Computed values

[r²SCAN+rVV10] hydroxylated α-Al2O3(0001) slab carrying 15.3 bridging OH groups per square nanometer of surface, Cl atom (in Cl3HOW; bonded to W; one of 3 alike) of the adsorbed product of the step O-WCl4* + H2O → O-WCl3(OH)* + HCl (earlier: WCl5 binds at O-H and loses Cl as HCl), at a coverage of 0.73/nm² (remark: the product may have lower forms): chlorine–tungsten bond length = 2.39 angstrom, z − z(top heavy atom of the adsorbate-free surface) = 2.7 angstrom